| Crystal | Space group | Method | Calculated band gap [eV] |
|---|---|---|---|
| TaNbC$_{2}$ | P4/mmm | r2SCAN+D3(BJ) | 0.00 |